Task: estimate the PBE0 result for Cd4As2Br3 in Pa-3.
Answer: calculated least direct gap 2.47 eV

Q: What does DFT-r2SCAN give for skutterudite CoAs3 in Im-3?
A: The elastic constant C44 is 89.0 GPa and the elastic constant C66 is 89.0 GPa.

Q: What does DFT-PBE give for Tl2BiP2S7 in C2/c?
A: The lattice constant a is 23.720 Å, the lattice constant b is 6.812 Å, the lattice constant c is 19.372 Å and the cell angle β is 119.76 degrees.

Task: estimate the DFT-r2SCAN result for tetragonal BiOCl in P4/nmm (remark: the highest of several in any direction).
Answer: LO phonon at Γ 538 cm⁻¹

Q: What does rVV10 give for zabuyelite (Li2CO3) in C2/c?
A: The energy of formation is -2.02 eV per atom.
Experiment gives Li2CO3 (C2/c) a formation enthalpy of -1215.9 kJ/mol (298 K).

Task: estimate the revPBE result for pyrite-type RhSe2.
Answer: net moment 0.00 μB per atom

Task: estimate the DFT-r2SCAN result for CsInCl3 in I4/m.
Answer: lattice constant a 17.076 Å and lattice constant c 11.094 Å

Q: What does HSEsol give for rutile IrO2?
A: The net moment is 0.31 μB per atom.

Q: What does PBE+D3 give for diaspore (AlO(OH))?
A: The energy of formation is -2.35 eV per atom.
Experimentally, it has a formation enthalpy of -2000 kJ/mol for Al2O3(H2O), or -2.591 eV/atom (diaspore, 298 K).

Task: estimate the AM05 result for filled skutterudite LaFe4Sb12.
Answer: elastic constant C33 214 GPa, elastic constant C44 48.6 GPa and elastic constant C66 48.6 GPa

Q: What does LAK give for Pb2MnO4 in P-421c (based on the r²SCAN + U crystal structure)?
A: The calculated least direct gap is 1.96 eV.

Q: What does DFT-r2SCAN give for La3Ni in Pnma?
A: The volume is 30.5 Å³ per atom.

Task: estimate the PBE0 result for PrB6 in Pm-3m (remark: 4f levels left out).
Answer: calculated band gap 0.00 eV

Q: What does vdW-DF3-opt2 give for LuAu2 in I4/mmm?
A: The lattice constant a is 3.646 Å and the lattice constant c is 8.906 Å.
Experiment gives LuAu2 (I4/mmm) a = 3.623, c = 8.875 Å (MoSi2 type).

Q: What does DFT-r2SCAN give for chalcopyrite AgFeSe2?
A: The lattice constant a is 5.914 Å and the lattice constant c is 10.972 Å.

Task: estimate the HSEsol result for MgSiO3 ilmenite.
Answer: isotropic shear modulus 138 GPa, isotropic Young's modulus 342 GPa, isotropic Poisson's ratio 0.242, elastic constant C11 480 GPa, elastic constant C12 161 GPa and elastic constant C13 86.8 GPa
As measured, it has a shear modulus of 132 GPa (akimotoite), a Poisson's ratio of 0.24 (akimotoite), a C11 of 472 GPa (ilmenite, single crystal), a C12 of 168 GPa (ilmenite, single crystal) and a C13 of 70 GPa (ilmenite, single crystal). As measured, MgSiO3 (phase not stated) has a Young's modulus of 90 GPa (ceramic).